Computed values

the reaction OH* → H* + O* on Al/Co-terminated CoAl(110); harmonic transition-state theory on rev-vdW-DF2 (remark: this method missed its lab check on barriers); log₁₀ of the forward rate constant kf (s⁻¹) at 200 °C: 6.0; log₁₀ of the forward rate constant kf (s⁻¹) at 300 °C: 7.3; log₁₀ of the forward rate constant kf (s⁻¹) at 400 °C: 8.2; log10 of the site-normalized backward rate constant in s⁻¹ at unit coverages, 300 °C: 0.6
the reaction tmm* + O* → CH2C(CH)CH2* + OH* on Mo(111), tmm: trimethylenemethane; harmonic transition-state theory on optB88-vdW//rev-vdW-DF2 (remark: the same calculation in rev-vdW-DF2 missed its lab check on barriers); log10 of the forward rate coefficient in s⁻¹ per surface site at 200 °C, for unit coverages of the reactants: 0.6; log10 of the forward rate coefficient in s⁻¹ per surface site at 300 °C, for unit coverages of the reactants: 2.6; log10 of the forward rate coefficient in s⁻¹ per surface site at 400 °C, for unit coverages of the reactants: 4.1; log10 of the site-normalized backward rate constant in s⁻¹ at unit coverages, 300 °C: 8.6
CCO(a) → C2(a) + O(a) on the W(110) facet; harmonic transition-state theory on rev-vdW-DF2 (remark: this method missed its lab check on barriers); log₁₀ of the forward rate constant kf (s⁻¹) at 200 °C: 6.6; log₁₀ of the forward rate constant kf (s⁻¹) at 300 °C: 7.6; log₁₀ of the forward rate constant kf (s⁻¹) at 400 °C: 8.4; log10 of the site-normalized backward rate constant in s⁻¹ at unit coverages, 300 °C: -12.1
reaction cyclo[C(CH2CH3)CH2CH2CHCH]* → EtCpH* + H* on Rh(111), EtCpH: 1-ethylcyclopentadiene; harmonic transition-state theory on RPBE//rev-vdW-DF2; log₁₀ of the forward rate constant kf (s⁻¹) at 200 °C: 9.1; log₁₀ of the forward rate constant kf (s⁻¹) at 300 °C: 9.8; log₁₀ of the forward rate constant kf (s⁻¹) at 400 °C: 10.2; log10 of the site-normalized backward rate constant in s⁻¹ at unit coverages, 300 °C: 6.8
reaction Ti(N(CH3)2)3(Cp)* + H* → Ti(N(CH3)2)3* + CpH* on Al-terminated γ-TiAl(110); harmonic transition-state theory on optB88-vdW//rev-vdW-DF2 (remark: the same calculation in rev-vdW-DF2 missed its lab check on barriers; the program warned about an electronic state; only an estimate, as no saddle converged); log10 of the forward rate coefficient in s⁻¹ per surface site at 200 °C, for unit coverages of the reactants: -6.6; log10 of the forward rate coefficient in s⁻¹ per surface site at 300 °C, for unit coverages of the reactants: -3.1; log10 of the forward rate coefficient in s⁻¹ per surface site at 400 °C, for unit coverages of the reactants: -0.7; log10 of the site-normalized backward rate constant in s⁻¹ at unit coverages, 300 °C: -5.6
reaction Cu(acac)2* → Cu(CH3C(O)CHC(CH2)O)(acac)* + H* on Al-terminated θ-CuAl2(001) precovered with 21.9 Cu per nm², 1.83 nm² cell, acac: acetylacetonate; harmonic transition-state theory on r²SCAN+rVV10//rev-vdW-DF2 (remark: the same calculation in rev-vdW-DF2 missed its lab check on clean surfaces' barriers; the surface itself rearranges; the layer rearranges into a lower form than its reference; an adsorbed state may be short-lived; it may split as it lands; counts from the reactant's rearranged layer; the top may be too high, as its layer is in a higher form than the reactant's; the layer is metastable; may be too fast, as any rise to the separated fragments isn't counted); log₁₀ of the forward rate constant kf (s⁻¹) at 200 °C: 4.1; log₁₀ of the forward rate constant kf (s⁻¹) at 300 °C: 5.4; log₁₀ of the forward rate constant kf (s⁻¹) at 400 °C: 6.4
the reaction CCH2CH2CCCH2CHC* + O* → CCH2CH2CCCHCHC* + OH* on Ir(111); harmonic transition-state theory on RPBE//rev-vdW-DF2 (remark: a much lower path may exist); log10 of the forward rate coefficient in s⁻¹ per surface site at 200 °C, for unit coverages of the reactants: -0.5; log10 of the forward rate coefficient in s⁻¹ per surface site at 300 °C, for unit coverages of the reactants: 2.0; log10 of the forward rate coefficient in s⁻¹ per surface site at 400 °C, for unit coverages of the reactants: 3.7; log10 of the site-normalized backward rate constant in s⁻¹ at unit coverages, 300 °C: 3.0
CH3C(O)O(a) → CH2C(O)O(a) + H(a) on the Cu(111) facet; harmonic transition-state theory on rev-vdW-DF2 (remark: this method missed its lab check on barriers); log₁₀ of the forward rate constant kf (s⁻¹) at 200 °C: -6.0; log₁₀ of the forward rate constant kf (s⁻¹) at 300 °C: -2.9; log₁₀ of the forward rate constant kf (s⁻¹) at 400 °C: -0.6; log10 of the site-normalized backward rate constant in s⁻¹ at unit coverages, 300 °C: 7.5
CH3NCH2* dissociation to CH2NCH2* + H* on Si-terminated PtSi(011) (cell axes ordered b < a < c); harmonic transition-state theory on optB88-vdW//rev-vdW-DF2 (remark: the same calculation in rev-vdW-DF2 missed its lab check on barriers; the barrier may be too low, as DFT didn't follow the whole path); log₁₀ of the forward rate constant kf (s⁻¹) at 200 °C: 0.5; log₁₀ of the forward rate constant kf (s⁻¹) at 300 °C: 2.5; log₁₀ of the forward rate constant kf (s⁻¹) at 400 °C: 3.9; log10 of the site-normalized backward rate constant in s⁻¹ at unit coverages, 300 °C: 5.3; reactive sticking coefficient at 300 °C (log10): 0.0
CHCHCCH* → CHCCH* + CH* on the Si-terminated (10-11) surface of hexagonal MoSi2; harmonic transition-state theory on rev-vdW-DF2 (remark: this method missed its lab check on barriers); log₁₀ of the forward rate constant kf (s⁻¹) at 200 °C: -2.5; log₁₀ of the forward rate constant kf (s⁻¹) at 300 °C: 0.3; log₁₀ of the forward rate constant kf (s⁻¹) at 400 °C: 2.3; log10 of the site-normalized backward rate constant in s⁻¹ at unit coverages, 300 °C: 0.0
surface step CH3C(O)CCHC(CCH)CH(CH)CH2* + O* → CH3C(O)CCHC(CCH)CH(C)CH2* + OH* on the (10-15) face of ruthenium; harmonic transition-state theory on rev-vdW-DF2 (remark: this method missed its lab check on barriers); log10 of the forward rate coefficient in s⁻¹ per surface site at 200 °C, for unit coverages of the reactants: -1.4; log10 of the forward rate coefficient in s⁻¹ per surface site at 300 °C, for unit coverages of the reactants: 1.2; log10 of the forward rate coefficient in s⁻¹ per surface site at 400 °C, for unit coverages of the reactants: 3.0; log10 of the site-normalized backward rate constant in s⁻¹ at unit coverages, 300 °C: 2.7
loss of one Cl atom from adsorbed Al(CH3)3Cl to the Al/Ir-terminated IrAl(110) surface, leaving Al(CH3)3* and Cl*; harmonic transition-state theory on RPBE//rev-vdW-DF2 (remark: further bonds break past the saddle); log₁₀ of the forward rate constant kf (s⁻¹) at 200 °C: 10.9; log₁₀ of the forward rate constant kf (s⁻¹) at 300 °C: 11.3; log₁₀ of the forward rate constant kf (s⁻¹) at 400 °C: 11.5
the reaction Al(C2H5)3* + ScCl3* → Al(C2H5)3Cl* + ScCl2* on Al/Sc-terminated Al3Sc(111); harmonic transition-state theory on RPBE//rev-vdW-DF2 (remark: the saddle is only one stage's, and another may be higher; DFT didn't follow the whole path); log10 of the forward rate coefficient in s⁻¹ per surface site at 200 °C, for unit coverages of the reactants: -1.9; log10 of the forward rate coefficient in s⁻¹ per surface site at 300 °C, for unit coverages of the reactants: 0.4; log10 of the forward rate coefficient in s⁻¹ per surface site at 400 °C, for unit coverages of the reactants: 2.1; log10 of the site-normalized backward rate constant in s⁻¹ at unit coverages, 300 °C: 7.6
reaction Co(CO)3(NO)* → Co(CO)3* + NO* on Si-terminated CoSi2(111) precovered with 3.6 CO per nm², surface cell area 1.12 nm²; harmonic transition-state theory on r²SCAN+rVV10//rev-vdW-DF2 (remark: the same calculation in rev-vdW-DF2 missed its lab check on clean surfaces' barriers; the path may rise further; only an estimate, as no saddle converged; may be too fast, as any rise to the separated fragments isn't counted); log₁₀ of the forward rate constant kf (s⁻¹) at 200 °C: 1.1; log₁₀ of the forward rate constant kf (s⁻¹) at 300 °C: 2.8; log₁₀ of the forward rate constant kf (s⁻¹) at 400 °C: 3.9; decadic logarithm of the reactive sticking coefficient at 300 °C in the absence of blocking by the layer: -9.9
reaction CN* → C* + N* on Ni/Si-terminated NiSi(010) (axes b < a < c); harmonic transition-state theory on rev-vdW-DF2 (remark: this method missed its lab check on barriers); log₁₀ of the forward rate constant kf (s⁻¹) at 200 °C: -6.0; log₁₀ of the forward rate constant kf (s⁻¹) at 300 °C: -2.7; log₁₀ of the forward rate constant kf (s⁻¹) at 400 °C: -0.4; log10 of the site-normalized backward rate constant in s⁻¹ at unit coverages, 300 °C: -6.6
reaction SiH* → H* + Si* on Si-terminated TiSi(210) (axes b < c < a); harmonic transition-state theory on optB88-vdW//rev-vdW-DF2 (remark: the same calculation in rev-vdW-DF2 missed its lab check on barriers); log₁₀ of the forward rate constant kf (s⁻¹) at 200 °C: 9.9; log₁₀ of the forward rate constant kf (s⁻¹) at 300 °C: 10.5; log₁₀ of the forward rate constant kf (s⁻¹) at 400 °C: 10.9; log10 of the site-normalized backward rate constant in s⁻¹ at unit coverages, 300 °C: 10.2
the reaction CH2NH2* → CH2* + NH2* on Si-terminated C54-TiSi2(111); harmonic transition-state theory on optB88-vdW//rev-vdW-DF2 (remark: the same calculation in rev-vdW-DF2 missed its lab check on barriers); log₁₀ of the forward rate constant kf (s⁻¹) at 200 °C: 1.7; log₁₀ of the forward rate constant kf (s⁻¹) at 300 °C: 3.7; log₁₀ of the forward rate constant kf (s⁻¹) at 400 °C: 5.2; log10 of the site-normalized backward rate constant in s⁻¹ at unit coverages, 300 °C: -1.7
F loss from RuF4* to give RuF3* and F* on the Al-terminated (100) facet of RuAl already carrying 4.7 I adatoms per nm², surface cell area 1.07 nm²; harmonic transition-state theory on r²SCAN+rVV10//rev-vdW-DF2 (remark: the same calculation in rev-vdW-DF2 missed its lab check on clean surfaces' barriers; the layer rearranges into a higher form than its reference, and a lower one may exist); log₁₀ of the forward rate constant kf (s⁻¹) at 200 °C: 3.2; log₁₀ of the forward rate constant kf (s⁻¹) at 300 °C: 4.9; log₁₀ of the forward rate constant kf (s⁻¹) at 400 °C: 6.2; log10 of the site-normalized backward rate constant in s⁻¹ at unit coverages, 300 °C: -2.5
reaction TaHCl4* + H* → TaCl4* + H2* on Al-terminated Al3Ta(110); harmonic transition-state theory on r²SCAN+rVV10//rev-vdW-DF2 (remark: the same calculation in rev-vdW-DF2 missed its lab check on barriers; a lower minimum lies just before the saddle); log10 of the forward rate coefficient in s⁻¹ per surface site at 200 °C, for unit coverages of the reactants: 2.4; log10 of the forward rate coefficient in s⁻¹ per surface site at 300 °C, for unit coverages of the reactants: 4.4; log10 of the forward rate coefficient in s⁻¹ per surface site at 400 °C, for unit coverages of the reactants: 5.8
elementary step SiClF* + * → SiCl* + F* on Mo3Si(110) with Si termination; harmonic transition-state theory on optB88-vdW//rev-vdW-DF2 (remark: the same calculation in rev-vdW-DF2 missed its lab check on barriers); log₁₀ of the forward rate constant kf (s⁻¹) at 200 °C: 5.3; log₁₀ of the forward rate constant kf (s⁻¹) at 300 °C: 6.6; log₁₀ of the forward rate constant kf (s⁻¹) at 400 °C: 7.5; log10 of the site-normalized backward rate constant in s⁻¹ at unit coverages, 300 °C: 7.5
the reaction chain-C6* → CCCCC* + C* on Ni-terminated δ-Ni2Si(100) (axes b < a < c), chain-C6: a chain of bare carbon atoms; harmonic transition-state theory on RPBE//rev-vdW-DF2 (remark: the barrier may be too low, as DFT didn't follow the whole path); log₁₀ of the forward rate constant kf (s⁻¹) at 200 °C: -5.7; log₁₀ of the forward rate constant kf (s⁻¹) at 300 °C: -2.5; log₁₀ of the forward rate constant kf (s⁻¹) at 400 °C: -0.2; log10 of the site-normalized backward rate constant in s⁻¹ at unit coverages, 300 °C: 7.3
splitting of adsorbed cyclo[CH(SiH3)CHCHCHCH] into adsorbed Cp and adsorbed SiH3 on the Si-terminated (111) facet of NiSi2; harmonic transition-state theory on RPBE//rev-vdW-DF2; log₁₀ of the forward rate constant kf (s⁻¹) at 200 °C: -0.2; log₁₀ of the forward rate constant kf (s⁻¹) at 300 °C: 2.2; log₁₀ of the forward rate constant kf (s⁻¹) at 400 °C: 3.9; log10 of the site-normalized backward rate constant in s⁻¹ at unit coverages, 300 °C: -2.0; reactive sticking coefficient at 300 °C (log10): -14.8
surface reaction IrH(PF3)(a) → IrH(a) + PF3(a) over Si-terminated IrSi(011) (axes b < a < c); harmonic transition-state theory on RPBE//rev-vdW-DF2 (remark: a much lower path may exist; only an estimate, as no saddle converged); log₁₀ of the forward rate constant kf (s⁻¹) at 200 °C: -7.7; log₁₀ of the forward rate constant kf (s⁻¹) at 300 °C: -4.2; log₁₀ of the forward rate constant kf (s⁻¹) at 400 °C: -1.7; log10 of the site-normalized backward rate constant in s⁻¹ at unit coverages, 300 °C: 5.6
elementary step Ti(CH3)* + * → Ti(CH2)* + H* on Al3Ti(110) with Al termination; harmonic transition-state theory on optB88-vdW//rev-vdW-DF2 (remark: the same calculation in rev-vdW-DF2 missed its lab check on barriers; the barrier may be too low, as DFT didn't follow the whole path); log₁₀ of the forward rate constant kf (s⁻¹) at 200 °C: 5.4; log₁₀ of the forward rate constant kf (s⁻¹) at 300 °C: 6.7; log₁₀ of the forward rate constant kf (s⁻¹) at 400 °C: 7.6